Compound & Case & Functional & Shortest distance from the molecule's Al to the surface's Ru [Å] & Shortest distance from the molecule's Cl to the surface's Ru [Å] & Relative lengthening of the molecule's most elongated Al-Cl bond upon adsorption [%] & sum of the Bader net atomic charges over the adsorbed molecule [e] \\
\hline
clean (0001) surface of ruthenium & AlCl3 adsorbed, 1.01 nm² surface unit cell & r2SCAN+rVV10 & 2.49 & 2.46 & 10 & 0.07 \\